Computed values

Formula  Symmetry  System  Theory  Remark  Result
PtCu  Pm-3m, No. 221  -  r²SCAN+SOC  doubtful: the average over energy may be far from the value at the Fermi level itself, and can even change the other way  average DOS within approximately ±0.4 eV of the Fermi level 1.077 states/eV per atom
HfW2MoSi8  Fmmm, No. 69  substitutional Al on the Si site (next to 1 Mo, 5 Si and 4 W), 1/16 substitution  hybrid DFT (HSE06)  -  average DOS within approximately ±0.4 eV of the Fermi level 0.248 states/eV per atom
Pt4BiSb3As4  R3, No. 146  -  TPSS  -  average DOS within approximately ±0.4 eV of the Fermi level 0.168 states/eV per atom
Sc4IrCo2  R-3m, No. 166  neutral Co vacancy, 28 atoms per supercell  DFT (r2SCAN)  -  average DOS within approximately ±0.4 eV of the Fermi level 0.585 states/eV per atom
Ti5Mo3  Pmm2, No. 25  -  hybrid DFT (HSE06)  -  average DOS within approximately ±0.4 eV of the Fermi level 1.000 states/eV per atom
Ru2Pt2NiAl5  P4/mmm, No. 123  neutral Al on the Pt site, 40 atoms per supercell  r²SCAN+SOC  -  average DOS within approximately ±0.4 eV of the Fermi level 0.353 states/eV per atom
BaGa2Ge2  Cmcm, No. 63  -  WC  -  average DOS within approximately ±0.4 eV of the Fermi level 0.202 states/eV per atom
Ti3NbC2N2  Cmmm  -  hybrid DFT (HSE06)  -  average DOS within approximately ±0.4 eV of the Fermi level 0.294 states/eV per atom
InSb5Te9  Cm  -  rVV10  -  average DOS within approximately ±0.4 eV of the Fermi level 0.244 states/eV per atom
TaNb6C3N4  Cm  O substituting for N (site 4 of 4), 1 in 12  DFT (r2SCAN)  -  average DOS within approximately ±0.4 eV of the Fermi level 0.436 states/eV per atom
In3BiTe4  Pmmn, No. 59  substitutional Pb on the In site (site 2 of 2), 1/12 substitution  HISS  -  average DOS within approximately ±0.4 eV of the Fermi level 0.376 states/eV per atom
MoCoNi2  I4/mmm, No. 139  neutral Co vacancy, 36 atoms per supercell  DFT (PBEsol)  -  average DOS within approximately ±0.4 eV of the Fermi level 1.021 states/eV per atom
Ca2IrSn8  P4/mmm, No. 123  substitutional Sr on the Ca site, 1/8 substitution  DFT (PBEsol)  -  average DOS within approximately ±0.4 eV of the Fermi level 0.397 states/eV per atom
Hf2ZrNbN4  R-3m  -  MS-PBEl  doubtful  average DOS within approximately ±0.4 eV of the Fermi level 0.343 states/eV per atom
Ir3Pt  P4/mmm  -  TM  -  average DOS within approximately ±0.4 eV of the Fermi level 1.071 states/eV per atom
Si5C  P2/m, No. 10  -  WC  -  average DOS within approximately ±0.4 eV of the Fermi level 0.112 states/eV per atom
Rh6Al2B  Fm-3m, No. 225  substitutional Cd on the Al site, 1/8 substitution  OFR2  -  average DOS within approximately ±0.4 eV of the Fermi level 0.764 states/eV per atom
BaMnP  P4/nmm, No. 129  substitutional Se on the P site, 1/8 substitution  BEEF-vdW  -  average DOS within approximately ±0.4 eV of the Fermi level 0.726 states/eV per atom; spin polarization near EF -20.53 %; total magnetic moment per cell 11.68 Bohr magnetons; maximum local spin moment 1.665 Bohr magnetons
TiV3  Fm-3m, No. 225  -  AM05  -  average DOS within approximately ±0.4 eV of the Fermi level 1.820 states/eV per atom
Rb2VCl5Br  I4mm  Ta substituting for V, 1 in 4  AM05  -  average DOS within approximately ±0.4 eV of the Fermi level 0.358 states/eV per atom; spin polarization near EF 95.39 %; total magnetic moment per cell 3.999 Bohr magnetons; maximum local spin moment 1.447 Bohr magnetons
Hf3Zr3NbN8  R-3m, No. 166  -  hybrid DFT (HSE06)  -  average DOS within approximately ±0.4 eV of the Fermi level 0.256 states/eV per atom
Ti5Ga2C3  R-3m, No. 166  neutral Ga on the C site (site 2 of 2), 40 atoms per supercell  DFT (PBEsol)  -  average DOS within approximately ±0.4 eV of the Fermi level 0.402 states/eV per atom
cubic perovskite BaMoO3  Pm-3m  Se substituting for Mo, 1 in 8  TM  -  average DOS within approximately ±0.4 eV of the Fermi level 0.373 states/eV per atom
Cs4O5At  I4, No. 79  neutral Cs vacancy, 30 atoms per supercell  DFT-LDA  doubtful: the average over energy may be far from the value at the Fermi level itself, and can even change the other way  average DOS within approximately ±0.4 eV of the Fermi level 0.283 states/eV per atom
HfZrTiSnS8  P2/m, No. 10  -  rev-vdW-DF2  -  average DOS within approximately ±0.4 eV of the Fermi level 0.126 states/eV per atom; mixing energy relative to HfZrSn2S8 and HfZrTi2S8 in the P2/m structure 7.202 meV atom⁻¹
HfTiNbN3  P3m1, No. 156  substitutional S on the N site (next to 3 Hf and 3 Nb), 1/27 substitution  DFT (r2SCAN)  doubtful: the result may have an error that comes from the set-up or the analysis  average DOS within approximately ±0.4 eV of the Fermi level 0.394 states/eV per atom
UCuAs2  P4/nmm, No. 129  -  DFT (PBEsol)  -  average DOS within approximately ±0.4 eV of the Fermi level 1.532 states/eV per atom; spin polarization near EF 74.71 %; maximum local spin moment 1.870 Bohr magnetons
SnGe  P-4m2, No. 115  substitutional Mn on the Sn site (site 1 of 2), 1/16 substitution  LAK  -  average DOS within approximately ±0.4 eV of the Fermi level 0.161 states/eV per atom; spin polarization near EF 13.24 %; total magnetic moment per cell 4.156 Bohr magnetons; maximum local spin moment 4.094 Bohr magnetons
Ru2NiCu  P4/mmm  -  DFT (PBEsol)  -  average DOS within approximately ±0.4 eV of the Fermi level 1.256 states/eV per atom
Nb13Rh3  Amm2, No. 38  substitutional Au on the Rh site (next to 12 Nb and 2 Rh), 1/6 substitution  hybrid DFT (HSE06)  -  average DOS within approximately ±0.4 eV of the Fermi level 0.657 states/eV per atom
Sc2Pd5Al  Pbam, No. 55  -  TM  -  average DOS within approximately ±0.4 eV of the Fermi level 0.532 states/eV per atom
In2GaP2As  P-3m1, No. 164  neutral In on the P site, 24 atoms per supercell  DFT (PBEsol)  -  average DOS within approximately ±0.4 eV of the Fermi level 0.382 states/eV per atom